DFT results

rVV10 gives Se_S (site 3 of 5) in PtSn4S10 (space group No. 164) (sublattice concentration 1/30) a calculated widest band gap in the vicinity of the Fermi level of 0.523 eV and a calculated energy of the lowest unoccupied state relative to the highest occupied state of 0.523 eV. HSE06 predicts that a neutral Ti-on-Nb antisite (site 1 of 2) in Ta3Nb2TiC6 (space group P1) (24-atom cell) has an average DOS within approximately ±0.4 eV of the Fermi level of 0.272 states/eV per atom. HSE06 gives a slab model of the (10-10) surface of RhSr6Sb2 (~8 Å thick, indexed on the ordered crystal's axes) an E_vac − EF of 2.58 eV. PBEsol predicts that MoV2Ti3 (space group No. 65) (remark: not the ground state; doubtful: the cell and its end members may not have kept one structure) has a mixing enthalpy with respect to Cmmm V5Mo and Cmmm Ti5Mo of 82.29 meV per atom. HSE06 predicts that a (100) slab of orthorhombic InAgSe2 (3.7 Å thick layer) has an E_surf of 0.25 J/m². r²SCAN gives Au_Rh (next to 4 Rh, 8 Ti and 2 V) in Rh5VTi6 (space group No. 12) (sublattice concentration 1/15) an a of 4.332 angstrom, a cell length b of 12.98 angstrom, a cell length c of 6.299 angstrom, a mean dopant-site bond length (CN = 14) of 2.882 angstrom and a volume change per atom of 0.898 %. PBEsol gives Sn_Ga in 2H delafossite GaCuO2 (sublattice concentration 1/8) an a of 3.020 angstrom, a cell length c of 11.53 angstrom, a mean dopant-site bond length (CN = 6) of 2.098 angstrom and a volume change per atom of 4.080 %. HSE06 gives a (100) slab of Al5Ga2N7 (space group No. 12) (9.1 Å thick layer) (remark: doubtful: the cells may differ in a second way, such as a distortion that only some of them made, so their differences needn't come from the stated change) a calculated band gap of 3.12 eV. HSE06 gives neutral Ni_Cu in Cu2NiPt (space group No. 139) (32 atoms per supercell) (remark: doubtful: the cells may be in different spin or electronic states, so their differences needn't come from the stated change) an average DOS within approximately ±0.4 eV of the Fermi level of 0.268 states/eV per atom. PBEsol predicts that a (110) slab of AgNbZr2 (space group No. 123) (9.6 Å thick layer) (remark: doubtful) has an average DOS within approximately ±0.2 eV of the Fermi level of 1.234 states/eV per atom. r²SCAN predicts that InSc2YN (space group No. 10) has an a of 4.503 angstrom, a cell length b of 4.503 angstrom and a cell length c of 4.749 angstrom. r²SCAN predicts that the (11-20) surface of Al4PAsSb2 (space group P3m1) (6.2 Å film) has an E_surf of 0.64 J/m².